compound, space group, system, theory, remark, result
parallel bilayer of H-WTe2 on GaS in AbbA BcB stacking, -, "sites labeled bottom to top, uppercase for anions and lowercase for cations, strained to the same lattice parameter", r²SCAN+rVV10, not checked against measurements, interlayer spacing between the facing atomic planes 3.457 Å; electrostatic potential step (vacuum above minus below) -40.7 mV; interlayer shear mode of rigid layers 12.5 cm-1; interlayer breathing mode of rigid layers 25.2 cm-1; electron transfer from the lower layer to the upper 0.60 ×10¹² cm⁻²
wurtzite zinc oxide, No. 186, "copper-sulfur pair (Cu_Zn–S_O), charge +1, spin 1, about Cs symmetry, nucleus: Zn with 3 O at 1.94 to 1.95 Å and 1 S at 2.29 Å, 3.72 Å from the atom with the most spin, mean of 2 alike", r²SCAN on HSE06 geometries, another electronic state than HSE06's, quadrupole coupling eQVzz/h of ⁶⁷Zn 16.5 MHz; net spin on the atom (in its Voronoi cell) 0.011 electrons
low-cristobalite SiO₂(101) carrying 4.9 single (Q³) SiOH groups per 100 Å², -, "reaction O-In(acac)2* + H2O → O-In(OH)(acac)* + Hacac (co-reactant's ligand exchange; following O-H* + In(acac)3 → O-In(acac)2* + Hacac; the grafted In is bonded to one O and one OH of the surface), simulation box cross-sectional area: 1.63 nm2", transition-state theory on rev-vdW-DF2//r²SCAN+rVV10, r2SCAN+rVV10 missed its lab check on barriers; a higher saddle may lie on the way; a lower path may exist; the products lie above the transition state, "log10 of the rate of crossing the barrier in s⁻¹ (from the gas at 1 Torr, per free site, 100 °C) 0.9; log10 of the rate of crossing the barrier in s⁻¹ (from the gas at 1 Torr, per free site, 200 °C) 1.0; log10 of the rate of crossing the barrier in s⁻¹ (from the gas at 1 Torr, per free site, 300 °C) 1.0; log10 of the rate of crossing the barrier in s⁻¹ (from the gas at 1 Torr, per free site, 400 °C) 1.1; log10 of the rate constant of crossing the barrier in s⁻¹ (from the adsorbed state, 100 °C) 1.7; log10 of the rate constant of crossing the barrier in s⁻¹ (from the adsorbed state, 200 °C) 4.0"
"In-Ga-Zn oxide (amorphous, 1:3:6 metal atomic ratio)", -, "Zn atom (bonded to 4 O; 2.91 Å from the defect) at an O vacancy holding one H (charge +1; as H on metal; the missing O was bonded to 1 Ga and 2 Zn; nearest metals Zn at 1.8 Å, Ga at 1.8 Å, Ga at 2.8 Å, Zn at 2.9 Å and Zn at 3.4 Å)", r²SCAN, "not checked against measurements; a learned potential made the glass; without the cell's charged background, about 0.2 eV higher per unit of positive charge; with the core hole its sign may differ", initial-state Zn 1s binding-energy shift (relative to its element's mean in the defect-free film) 0.43 eV; initial-state Zn 1s binding-energy shift (relative to the same atom without the defect) 0.49 eV
α-gallium nitride, -, "manganese-scandium pair (Mn_Ga–Sc_Ga), charge -1, spin 5/2, about Cs symmetry, nucleus: Mn with 4 N at 2.06 to 2.08 Å, part of the defect and with the most spin", HSE06, -, net spin on the atom (in its Voronoi cell) 4.552 electrons; net s spin on the atom (in its PAW sphere) 0.028 electrons; net p spin on the atom (in its PAW sphere) 0.072 electrons; net d spin on the atom (in its PAW sphere) 4.289 electrons
antipolar Pbca HfO₂ (211) slab in vacuum (5 cation layers), -, "indices w.r.t. 10.0×5.2×5.0 Å cell, O swapped for 2 F on both sides, 4× per side per 89 Å²", r²SCAN+rVV10, not checked against measurements, mean bond length of F bound to 1 cation (at the surface) 1.91 Å; mean Bader charge of F bound to 1 cation (at the surface) -0.69 e; mean bond length of F bound to 2 cations (at the surface) 2.14 Å; mean Bader charge of F bound to 2 cations (at the surface) -0.75 e; mean bond length of F bound to 3 cations (at the surface) 2.29 Å; mean Bader charge of F bound to 3 cations (at the surface) -0.79 e
elementary step MoO₂F₂* → MoOF₂* + O* on C₂H₅-covered Mo(110) with 3.6 preadsorbed C₂H₅ per nm², -, slab area 1.12 × 10⁻¹⁴ cm² per cell, RPBE//rev-vdW-DF2, "the layer rearranges into a higher form than its reference, and a lower one may exist", activation barrier from the adsorbed reactant 0.20 eV; energy of the transition state relative to the gas-phase reactant -1.84 eV
Ru2Al3, I4/mmm, "Pt migration by the vacancy mechanism, starting from Pt on Al's site and a vacancy of Al, whose lowest pair has Pt moved to Ru's site", PBEsol on r²SCAN geometries, the same calculation in r2SCAN missed its lab check; an upper bound, activation energy of diffusion at a fixed vacancy concentration 0.71 eV
"a 3-atom W cluster on Si(100)-(2×1), with one Cl on each dimer atom", -, "lowest form found, including any reaction with the surface", rev-vdW-DF2, "the same calculation in r2SCAN+rVV10 missed its lab check; an atom lies within the surface; includes the cost of raising sunken adatoms to the surface; it reacts with the surface, and a lower structure may well be missing", binding energy per atom against isolated adatoms (positive if bound) 1.29 eV
uncovered (0001) face of ruthenium, -, "band of the up-and-down vibration of H bonded to three Ru (one mode per cell) at the reacting site after the step RuCp2 → C10H9Ru* + H* (RuCp2 dissociates at a C-H bond of a ring), computational cell 1.0 nm² in area", PBEsol, such values missed their lab check in r2SCAN+rVV10; the product may have lower forms, harmonic wavenumber 1157 cm-1
aqueous germanium–germanium bond oxidation in the GeH₂(GeH₃)–GeH₃ cluster model of Ge with HO₂⁻ as the oxidant, -, "no further explicit waters, etchant at 1 mol/L, one-step oxidation", LC-ωPBE-D3(BJ)/SMD//B3LYP-D4, "this method missed its lab check; with so few waters the separated reactants lie too high, so the etchant seems too reactive", "Gibbs energy of the reactant complex relative to the separated reactants (25 °C) 25.1 kJ/mol; Gibbs energy of the transition state relative to the separated reactants (2 Ge-O bonds form, Ge-Ge breaks and O-O breaks, 25 °C) 114.8 kJ/mol; Gibbs energy of the product complex relative to the separated reactants (25 °C) -322.3 kJ/mol"
ZB indium phosphide, -, "tin-vacancy pair (Sn_In–V_In), ground-state configuration in each charge state", HSE06, -, "lowest principal value of the elastic dipole (positive if it expands the crystal) (charge -2, Fermi level at the valence band top) -9.4 eV; middle principal value of the elastic dipole (positive if it expands the crystal) (charge -2, Fermi level at the valence band top) -9.3 eV; highest principal value of the elastic dipole (positive if it expands the crystal) (charge -2, Fermi level at the valence band top) -8.5 eV"
B3 aluminum arsenide, -, "carbon-hydrogen pair (C_As–Hᵢ), charge 0, atom: C with 1 H at 1.13 Å and 3 Al at 2.02 Å, part of the defect", PBEsol ΔSCF on r²SCAN geometries, such values missed their lab check; one k-point can split like atoms by about 0.3 eV, core-level C 1s binding-energy shift (relative to C on As's site at charge -1) 0.59 eV
180° (010) wall between ferroelectric domains of Pca21 orthorhombic Hf₀.₉₆₄La₀.₀₁₈Ta₀.₀₁₈O₂, -, "tetragonal pattern flipped at the wall, polar layers unshifted, local structure as in the Pbca phase, one random solid-solution snapshot, N = 168 sites", r²SCAN on r²SCAN+rVV10 geometries, not checked against measurements, wall energy -19 mJ/m²
α-Al2O3, R-3c, "vacancy of O next to a vacancy of O, net spin 1 μB at charge -1 and 0 μB at charge -2", HSE06, such values missed their lab check, "relaxation energy (charge -1, from the geometry of charge -2) 1.14 eV; Huang Rhys factor (charge -1, from the geometry of charge -2) 23; effective phonon energy (charge -1, along the -1/-2 configuration coordinate) 39 meV; relaxation energy (charge -2, from the geometry of charge -1) 1.12 eV; Huang Rhys factor (charge -2, from the geometry of charge -1) 21; effective phonon energy (charge -2, along the -1/-2 configuration coordinate) 42 meV"
hydroxylated (111) surface of bixbyite-type In₂O₃ with a bridging OH coverage of 3.4 nm⁻², -, "Hf atom (in Cl3Hf; bonded to 3 Cl, and to 3 O of the surface) of reacted HfCl4 (split into Cl3Hf (on In and O) and Cl (on In)), coverage 0.56 × 10¹⁴ cm⁻²", r²SCAN+rVV10, other products may be lower, shortest bond length Hf-Cl 2.40 Å; longest bond length Hf-Cl 2.48 Å; shortest bond length Hf-O (to the surface) 2.06 Å; longest bond length Hf-O (to the surface) 2.21 Å; height above the adsorbate-free surface's top heavy atom 0.6 Å